DFT results

Pd5PtSiY2 (Cm) | r²SCAN (remark: doubtful: the cell and its end members may not have kept one structure) | mixing energy relative to Y2Pt6Si and Y2Pd6Si in the R-3m structure: -10.37 meV atom⁻¹